YSc7In4N12 (space group I4mm) was studied in r2SCAN+rVV10, where its energy of mixing from Sc2InN3 and Y2InN3 in the P4/mmm structure equals 15.58 meV/atom.